Computed values

Formula; Symmetry; Method; Onset of direct absorption at 1 per μm [eV]; Calculated onset above band gap [eV]; Onset of direct absorption at 10 per μm [eV]; Direct absorption at 589 nm [per μm]; Efficiency of an ideal solar cell 0.5 μm thick by direct absorption [%]
FeTe3O7Br; P21/c; r2SCAN+U shifted to the HSE06 gap; 3.00; 0.18; 3.75; 0.00; 4.8
C13H14FeO5; P-1; r2SCAN+rVV10 shifted to the HSE06 gap; 5.11; 0.04; 5.23; 0.00; 0.0